Computed values

Q: What does r²SCAN give for Mo diffusion along the (11-22)[1-100] symmetric tilt grain boundary in hcp Ru (remark: this method missed its lab check)?
A: The energy of substitutional Mo above the most favourable Mo configuration there is 0.00 eV and the relative energy of the substitutional Mo–vacancy pair on Ru sites, referenced to the most stable Mo state there is 2.22 eV.